Simulation summary

Compound & Symmetry & System & Theory & Remark & Theoretical band gap [eV] \\
\hline
InAlPSb & P222$_1$ & using the InAlAsSb cell parameters & PBEsol & doubtful: the gap is so narrow that the bands may be crossed or inverted & 0.14 \\
Nb2MoO8 & P1 & - & PBEsol & - & 1.85 \\